DFT results

According to r2SCAN, a (100) film of Ni4Ir (about 8 Å thick ({310} on the underlying cubic axes)) has a total magnetic moment per atom of 0.84 Bohr magnetons per atom.
According to PBEsol, GdNi2Al5 (C2/m) has a total magnetic moment per atom of 0.88 Bohr magnetons per atom.
At the HISS level, NbVO4 (I41/a) shows a total magnetic moment per atom of 0.33 Bohr magnetons per atom.
At the LDA level, the (010) PtNp surface (Cmcm) (20.6 Å film) shows a total magnetic moment per atom of 1.96 Bohr magnetons per atom.
At the LDA level, the (100) surface of Sc2MnRh3 (Cmmm) (6.5 Å film) shows a total magnetic moment per atom of 0.72 Bohr magnetons per atom.
According to WC, the (110) surface of RhCo (P4/mmm) (9.2 Å film) has a total magnetic moment per atom of 1.28 Bohr magnetons per atom.
At the r2SCAN level, the (110) CrSc2F8 surface (C2/m) (5.1 Å film) shows a total magnetic moment per atom of 0.36 Bohr magnetons per atom.
At the r2SCAN+rVV10 level, the (110) Mn4WNb5 surface (P4/mmm) (6.5 Å film) shows a total magnetic moment per atom of 0.70 Bohr magnetons per atom.
According to r2SCAN, a sheet of VMg2I6 (P-31m) (1 layer) has a total magnetic moment per atom of 0.33 Bohr magnetons per atom.
According to HSE06, the (110) Ni2Pt2Co3Fe3 surface (P4mm) (5.9 Å film) has a total magnetic moment per atom of 1.77 Bohr magnetons per atom.
At the MS-B86bl level, the (0001) surface of FeCu2Al4 (R-3m) (13.2 Å film) shows a total magnetic moment per atom of 0.12 Bohr magnetons per atom.
According to HSE06, the (100) Rh2EuGe2 surface (I4/mmm) (8.2 Å film) has a total magnetic moment per atom of 1.41 Bohr magnetons per atom.